Simulation summary

Q: What does MACE-MPA-0 (machine-learned potential) give for BaNi$_{3}$O$_{4}$ (Cmmm) (remark: doubtful: it relaxed to a cell whose proportions differ from the given one's by over 8%)?
A: The G$_{H}$ is 33.08 GPa, the modulus of elasticity (Hill average) is 85.47 GPa, the Poisson's ratio (Hill) is 0.292, the isotropic aggregate V$_{P}$ is 4.732 km/s, the isotropic aggregate V$_{S}$ is 2.565 km/s and the θ$_{D}$ from the mean sound velocity is 341.2 K.

Q: What does PET-MAD-S 1.6 (machine-learned potential) give for ordered Mo$_{0.4}$W$_{0.6}$N (P-6m2)?
A: The G$_{H}$ is 119.7 GPa, the modulus of elasticity (Hill average) is 318.9 GPa, the single-crystal elastic constant C11 is 499.1 GPa, the single-crystal elastic constant C12 is 197.4 GPa, the single-crystal elastic constant C13 is 221.0 GPa and the single-crystal elastic constant C33 is 587.2 GPa.

Q: What does PET-MAD-S 1.6 (machine-learned potential) give for Tl2In3Cl2Br3 (Cm)?
A: The G$_{H}$ is 4.93 GPa, the modulus of elasticity (Hill average) is 13.65 GPa, the maximum phonon frequency at Γ (simulation cell) is 125.4 cm^-1, the Poisson's ratio (Hill) is 0.384, the isotropic aggregate V$_{P}$ is 2.271 km/s and the isotropic aggregate V$_{S}$ is 0.986 km/s.

Q: What does PET-OMAD-S (machine-learned potential) give for ordered Ga$_{0.25}$Al$_{0.75}$P$_{0.75}$As$_{0.25}$ (Pm)?
A: The G$_{H}$ is 40.73 GPa, the modulus of elasticity (Hill average) is 104.0 GPa, the Poisson's ratio (Hill) is 0.276, the H$_{V}$ (empirical estimate) is 6.150 GPa, the isotropic aggregate V$_{P}$ is 6.462 km/s and the isotropic aggregate V$_{S}$ is 3.594 km/s.